Compound & Symmetry & Theory & AFQMC correction to E_coh [eV atom⁻¹] \\
\hline
Mg4TeSe2S & P-4m2 & AFQMC on cohesion (against r2SCAN) & 0.00 \\
K2NiF4-type barium orthostannate & - & AFQMC on cohesion (against r2SCAN+rVV10) & -0.23 \\
tricalcium aluminate & I4/mmm & AFQMC on cohesion (against r2SCAN) & -0.13 \\
zinc(II) selenide & - & AFQMC on cohesion (against r2SCAN+rVV10) & -0.14 \\
SrMg5P4 & P-3m1 & AFQMC on cohesion (against r2SCAN+rVV10) & -0.22 \\
cristobalite-like GeSe2 & I-42d & AFQMC on cohesion (against r2SCAN+rVV10) & -0.07 \\
SrH(OH) & P21/m & AFQMC on cohesion (against r2SCAN) & -0.04 \\
ZnAlPSe & R3m & AFQMC on cohesion (against r2SCAN) & 0.06 \\
BaZnO2 & P3121 & AFQMC on cohesion (against r2SCAN) & -0.09 \\
barium zinc fluoride & Cmc21 & AFQMC on cohesion (against r2SCAN) & -0.07 \\
α-zinc dichloride & - & AFQMC on cohesion (against r2SCAN) & 0.04 \\
BeCdSi2P4 & I-4 & AFQMC on cohesion (against r2SCAN) & 0.08 \\
Sn2SeS & Pmc21 & AFQMC on cohesion (against r2SCAN+rVV10) & -0.04 \\
Ga3BN4 & Cm & AFQMC on cohesion (against r2SCAN) & 0.07 \\
ZnIn2SnO6 & R3 & AFQMC on cohesion (against r2SCAN) & 0.04 \\
SrZn2O3 & Immm & AFQMC on cohesion (against r2SCAN) & -0.04 \\
chalcopyrite lithium gallium telluride & - & AFQMC on cohesion (against r2SCAN+rVV10) & -0.06 \\
Ba4P2O & I4/mmm & AFQMC on cohesion (against r2SCAN+rVV10) & -0.31 \\
ZnAl2Se2S2 & C2 & AFQMC on cohesion (against r2SCAN) & 0.07 \\
MgAl2Se2S2 & R-3m & AFQMC on cohesion (against r2SCAN+rVV10) & -0.08 \\
strontium orthosilicate & P-3m1 & AFQMC on cohesion (against r2SCAN) & -0.04 \\
aluminium phosphate & P21 & AFQMC on cohesion (against r2SCAN) & -0.03 \\
calcite-type gallium borate & R-3c & AFQMC on cohesion (against r2SCAN) & -0.01 \\
fluorite-type radium fluoride & - & AFQMC on cohesion (against r2SCAN+rVV10) & -0.15 \\